Computed values

Task: estimate the GGA-PBEsol result for tetragonal (P42/nmc) ZrO₂ co-doped with La on 6.25% and Ti on 3.12% of the cation sites, with compensating vacancies on 1.56% of the O sites (stress-free, one quasi-random Zr29La2TiO63 cell) (remark: not checked against measurements).
Answer: computed bandgap (counting any defect levels) 3.61 eV

Task: estimate the ωB97X-D3(BJ) result for the reactant complex of the gas-phase oxidative addition RhCp(CO) + H2O → RhHCp(OH)(CO) (singlet).
Answer: S_rel (298 K, 1 bar, separated reactants as zero) -142.6 J/(mol K) and Hirshfeld charge of the first reactant fragment -0.18 e

Task: estimate the r²SCAN result for a V(O)-Hᵢ pair in baddeleyite (ZrO₂) (charge -1, at a 4-fold site of O, C1 symmetry, local vibrational mode: the 2nd highest of 2) (remark: the structure may be metastable in r2SCAN).
Answer: harmonic isotopic shift on replacing ¹⁶O with ¹⁸O at a site 2.32 Å from the defect's H -1.9 1/cm

Task: estimate the r2SCAN+rVV10 result for Al₀.₇₅Sc₀.₂₅N, layered hexagonal, buckling suppressed by constraint, Ge dopant on 12.5% and compensating V_cation on 4.17% of cation sites (stress-free, one quasi-random Al28Sc12Ge6N48 cell).
Answer: Q_Bader(Al), mean 2.51 e, Q_Bader(Ge), mean 2.10 e, Q_Bader(Sc), mean 1.89 e and Q_Bader(N), mean -2.20 e